Simulation summary

r²SCAN on r²SCAN+rVV10 geometries run on chlorinated α-Al2O3(0001), with 5.1 terminal Cl and 5.1 bridging OH per nm², adsorbed product of the step O-H* + SiH2(NEt2)2 → O-SiH2(NEt2)* + HNEt2, coverage 0.73 per nm² (remark: the product may have lower forms) finished: E_vac(with adsorbate) − E_vac(without adsorbate) = -0.64 eV
r²SCAN on r²SCAN+rVV10 geometries run on (101) face of alpha-cristobalite SiO₂ with 2.4 O-bound trimethylsilyl groups and 2.4 OH groups per square nanometre, intact adsorbed MeSO3H, adsorption density 0.61 nm⁻² (remark: one of several forms of this termination) finished: E_vac(with adsorbate) − E_vac(without adsorbate) = 0.08 eV
r²SCAN on r²SCAN+rVV10 geometries run on amorphous HfO2 with 6.7 OH per nm², intact adsorbed SO2, coverage 0.84 per nm² (remark: one small patch, and a learned potential made the glass) finished: E_vac(with adsorbate) − E_vac(without adsorbate) = 0.83 eV
r²SCAN on r²SCAN+rVV10 geometries run on clean m-ZrO₂(-111), intact adsorbed ClF3, adsorption density 0.75 nm⁻² (remark: at best metastable, as a reacted form is lower) finished: E_vac(with adsorbate) − E_vac(without adsorbate) = 0.64 eV
r²SCAN on r²SCAN+rVV10 geometries run on clean GaAs(110), adsorbed product of the step WF6 → WF5* + F*, adsorption density 0.74 nm⁻² (remark: the product may have lower forms) finished: E_vac(with adsorbate) − E_vac(without adsorbate) = 0.59 eV